Computed values

r²SCAN+rVV10 predicts that a film of I4/mmm HfH₂(101) on P-4m2 AlGaAs₂(100) [zincblende (110)], coincidence cell 3 (remark: this method failed a lab check: work of separation) has a work of separation per unit area of 1.26 J/m2.
r²SCAN+rVV10 gives a film of Fm-3m Au(110) on P4₂/mnm Bi₂MgO₆(110) (remark: this method failed a lab check: work of separation) a work of separation per unit area of 1.56 J/m2.
r²SCAN+rVV10 predicts that a film of I-42d CuBSe₂(101) on Pm-3m KZnF₃(110) has a work of separation per unit area of 0.538 J/m2, a shortest interfacial contact distance of 2.06 Å and an interface dipole of 0.177 eV.
r²SCAN+rVV10 predicts that a film of P6/mmm NdGa₂(10-11) on Fm-3m Cu(111), coincidence cell 2 has a work of separation per unit area of 2.52 J/m2, a shortest interfacial contact distance of 2.40 Å and a work function of NdGa₂ minus that of Cu of -1.04 eV.
r²SCAN+rVV10 gives a film of Im-3m Nb(110) on P-3c1 Mg₄Ta₂O₉(0001), coincidence cell 2 (remark: this method failed a lab check: work of separation) a work of separation per unit area of 0.873 J/m2.
r²SCAN+rVV10 predicts that a film of Fm-3m Li₂Se(110) on F-43m ScNiSb(110), coincidence cell 2 has a work of separation per unit area of 0.856 J/m2, a shortest interfacial contact distance of 2.54 Å and an interface dipole of -0.781 eV.
r²SCAN+rVV10 predicts that a film of P2₁/c ZrO₂(11-1) on I-42d AgInTe₂(001) has a work of separation per unit area of 0.375 J/m2, a shortest interfacial contact distance of 2.16 Å and an interface dipole of -0.800 eV.
r²SCAN+rVV10 predicts that a film of Im-3m Mo(111) on P-31c Ti₃O(0001) has a work of separation per unit area of 4.54 J/m2, a shortest interfacial contact distance of 2.32 Å and a work function of Mo minus that of Ti₃O of -0.689 eV.
r²SCAN+rVV10 predicts that a film of Fm-3m TiN(100) on Fm-3m PrN(100) (remark: this method failed a lab check: work of separation) has a work of separation per unit area of 1.06 J/m2.
r²SCAN+rVV10 predicts that R-3 MgTiO3(01-12) on I-42m Cu2CdSnTe4(101) has a work of separation per unit area of 0.567 J/m2, a shortest interfacial contact distance of 2.14 Å and an interface dipole of -1.04 eV.
r²SCAN+rVV10 gives a film of P6₃/mmc Mg(0001) on Pnma ZrGe(110) a work of separation per unit area of 1.49 J/m2, a shortest interfacial contact distance of 2.62 Å and a work function of Mg minus that of ZrGe of 0.219 eV.
r²SCAN+rVV10 predicts that a film of Pm-3m CoAl(100) on 4H SiC(10-10) (remark: this method failed a lab check: work of separation) has a work of separation per unit area of 4.27 J/m2.
r²SCAN+rVV10 predicts that P42/mnm MgF2(100) on R-3m CuRhO2(01-12) has a work of separation per unit area of 0.828 J/m2, a shortest interfacial contact distance of 2.06 Å and an interface dipole of 0.822 eV.
r²SCAN+rVV10 predicts that a film of F-43m GaN(110) on P-4m2 InGaP₂(112) [zincblende (110)] has a work of separation per unit area of 1.49 J/m2, a shortest interfacial contact distance of 1.78 Å and an interface dipole of -0.395 eV.
r²SCAN+rVV10 predicts that a film of P6/mmm SrPd₅(10-10) on Pnma PtGe(101) has a work of separation per unit area of 3.26 J/m2, a shortest interfacial contact distance of 2.31 Å and a work function of SrPd₅ minus that of PtGe of 0.274 eV.
r²SCAN+rVV10 predicts that a film of Fm-3m NiSi₂(111) on P2₁/m TaSe₃(001) has a work of separation per unit area of 0.701 J/m2, a shortest interfacial contact distance of 2.35 Å and a work function of NiSi₂ minus that of TaSe₃ of -0.886 eV.